Computed values

[HSE06] CuSn(SO4)2 (space group P-1, #2): max. abs. magnetic moment per Cu atom (within atomic spheres) = 0.81 μ_B
[r2SCAN] Hf4MoAu3 (space group P4/mmm): average QTAIM atomic volume of Hf = 14.6 Å3, average QTAIM atomic volume of Mo = 21.2 Å3, average QTAIM atomic volume of Au = 24.5 Å3
[r2SCAN] SrMgGa (space group C2/m, #12): magnitude of CQ(Mg) = 3.90 MHz, highest pure quadrupole resonance frequency of magnesium = 1.05 MHz, EFG tensor eigenvalue Vzz for Ga = -2.43 ×10²¹ V/m², ηQ(Ga) = 0.65, magnitude of CQ(Ga) = 10.1 MHz, highest pure quadrupole resonance frequency of gallium = 5.38 MHz
[r2SCAN+rVV10] Y5RhTe4 (space group I4/mmm, #139): product of resistivity and electron mean free path along the least favourable axis = 238 ×10⁻¹⁶ Ω m²
[r2SCAN+U] Rb3Mg2PuCl9 (space group P-3m1, #164): EFG tensor eigenvalue Vzz for Mg = 0.064 ×10²¹ V/m², ηQ(Mg) = 0.16, magnitude of CQ(Mg) = 0.308 MHz, highest pure quadrupole resonance frequency of magnesium = 0.092 MHz
[r2SCAN] Ac3CuAl2O9 (space group P-3m1, #164): conduction-band effective mass = 1.90 mₑ
[r2SCAN] ScMnSi2 (space group Pbam, #55): mean atoms-in-molecules (AIM) charge on Sc = 1.52 e, mean atoms-in-molecules (AIM) charge on Mn = 0.05 e, mean atoms-in-molecules (AIM) charge on Si = -0.78 e
[r2SCAN+rVV10] C6H6Cl2HgN2O (space group P-1): average QTAIM atomic volume of Hg = 20.5 Å3, average QTAIM atomic volume of C = 10.1 Å3, average QTAIM atomic volume of O = 16.5 Å3, average QTAIM atomic volume of N = 12.5 Å3, average QTAIM atomic volume of H = 5.2 Å3, average QTAIM atomic volume of Cl = 30.2 Å3
[r2SCAN] Rb4AuO4 (space group I4/m, #87): unsigned on-site spin magnetic moment (Au, w/ SOC) = 0.18 μ_B, unsigned on-site spin magnetic moment (O, w/ SOC) = 0.12 μ_B, total ms (with SOC) = 0.75 μB per formula unit
[r2SCAN] LiNpVO6 (space group P-1, #2): formation energy relative to the convex hull = 0.0 meV/atom, cohesive energy Ec = 5.82 eV atom⁻¹, crystal density = 4.99 g/cc, formation energy with SOC = -2.767 eV atom⁻¹
[r2SCAN] YSc5Al6 (space group Immm, #71): EFG tensor eigenvalue Vzz for Y = -0.82 ×10²¹ V/m², ηQ(Y) = 0.78
[r2SCAN+rVV10] C10H14Cl2N8O3 (space group P-1, #2): conduction-band effective mass at 8° from the a axis = 1.9 mₑ, effective mass of electrons (18° from the normal to the a–c plane) = 14 mₑ
[r2SCAN] HfZrP2 (space group P-3m1, #164): mean atoms-in-molecules (AIM) charge on Hf = 1.78 e, mean atoms-in-molecules (AIM) charge on Zr = 1.71 e, mean atoms-in-molecules (AIM) charge on P = -1.74 e
[r2SCAN] YRu2Zn20 (space group Fd-3m, #227) (remark: metallic, and in good metals electrons carry most of the heat): K/μ = 1.74, longitudinal sound velocity = 4.96 km/s, shear sound velocity = 2.83 km/s, vm = 3.15 km/s, Debye temperature TD = 379 K, κL,min = 0.97 W/(m·K)
[HSE06] buetschliite (K2Ca(CO3)2): calculated lowest direct bandgap = 6.35 eV, calculated Eg^SOC = 6.35 eV
[r2SCAN+rVV10 shifted to the HSE06 gap] NaHg2InS4 (space group I-42m, #121): refractive index n (λ → ∞) = 2.44, ε_inf = 5.95, refractive index at 589 nm = 2.69, Δn(λ → ∞) = 0.059, birefringence at 589 nm = 0.127, direct-transition absorption onset at α = 1 × 10⁴ cm⁻¹ = 1.68 eV
[r2SCAN] Sc6HfIn (space group P4/mmm, #123): calculated VBM–CBM gap = 0.00 eV
[r2SCAN] Mg4Rh5Ge (space group P4/mmm, #123): EFG tensor eigenvalue Vzz for Ge = -3.99 ×10²¹ V/m², ηQ(Ge) = 0.00, magnitude of CQ(Ge) = 18.9 MHz, highest pure quadrupole resonance frequency of germanium = 3.15 MHz
[r2SCAN+rVV10] AlBr3 (space group P21/c): me* (DOS) = 0.41 mₑ, Nc at 300 K = 6.5e+18 cm^-3, splitting between the lowest and second-lowest conduction bands = 0.44 eV, effective hole mass = 3.9 mₑ, density of states effective mass of holes = 6.2 mₑ, valence band effective density of states Nv at 300 K = 3.9e+20 cm^-3
[r2SCAN] Gd4Zr3O12 (space group P-1, #2): K/μ = 2.25, longitudinal sound velocity = 6.12 km/s, shear sound velocity = 3.23 km/s, vm = 3.61 km/s, Debye temperature TD = 451 K, κL,min = 1.2 W/(m·K)
[r2SCAN] La6CuIn3 (space group Pnnm, #58): EFG tensor eigenvalue Vzz for Cu = 13.0 ×10²¹ V/m², ηQ(Cu) = 0.01, magnitude of CQ(Cu) = 69.4 MHz, highest pure quadrupole resonance frequency of copper = 34.7 MHz
[r2SCAN] LaRh6GeSb3 (space group P-6m2): Ge 4s orbital occupancy per atom = 1.4, DOS-weighted average of E − EF over occupied Ge 4s states = -9.73 eV, Ge 4p orbital occupancy per atom = 2.7, DOS-weighted average of E − EF over occupied Ge 4p states = -4.39 eV, Sb 5s orbital occupancy per atom = 1.5, DOS-weighted average of E − EF over occupied Sb 5s states = -10.54 eV
[r2SCAN] HfNiB3 (space group Cmcm): D(EF) = 0.27 per eV per atom
[r2SCAN+U+rVV10] Mo2O5 (space group Pmmn): hydrostatic pressure coefficient of the energy gap = -34.0 meV/GPa, calculated bandgap volume deformation potential αV = 3.94 eV, calculated hydrostatic deformation potential of the lowest direct gap (dE/d ln V) = 3.36 eV, fractional change in magnetic moment per fractional change in volume = 0.47, hydrostatic bulk modulus = 116 GPa